| Formula | Symmetry | System | Method | Result |
|---|---|---|---|---|
| MoWCoNi | No. 129 | 1/1 superlattice | LDA (VWN) | average DOS within approximately ±0.4 eV of the Fermi level 0.899 states/eV per atom; highest spin moment of any atom 0.000 μ_B |
| Mo₃MnInSnC₂ | No. 156 | 1/1 superlattice | HLE17 | average DOS within approximately ±0.4 eV of the Fermi level 0.690 states/eV per atom; spin polarisation near the Fermi level -4.41 %; highest spin moment of any atom 3.095 μ_B |
| Mo₃W₃Si₂ | No. 155 | 1/1 superlattice | r2SCAN | average DOS within approximately ±0.4 eV of the Fermi level 0.434 states/eV per atom |
| NbS₂ | No. 166 | - | GFN1-xTB (tight binding) | average DOS within approximately ±0.4 eV of the Fermi level 1.008 states/eV per atom |
| Sc3CuPt | P2/m | 1 + 1 superlattice | PBEsol | average DOS within approximately ±0.4 eV of the Fermi level 0.901 states/eV per atom; Hill-averaged shear modulus GH 38.04 GPa; VRH-averaged elastic modulus E 100.6 GPa; VRH Poisson's ratio 0.323; longitudinal sound speed in the polycrystalline material 4.664 km/s; aggregate shear-wave velocity VS 2.385 km/s |
| Zr₂WAu | No. 123 | - | r2SCAN | average DOS within approximately ±0.4 eV of the Fermi level 0.762 states/eV per atom |
| YOs₂ | No. 227 | - | HSE06 | average DOS within approximately ±0.4 eV of the Fermi level 0.724 states/eV per atom |
| Nb3V3Ru2 | Amm2 | 1 + 1 superlattice | PBEsol | average DOS within approximately ±0.4 eV of the Fermi level 0.732 states/eV per atom |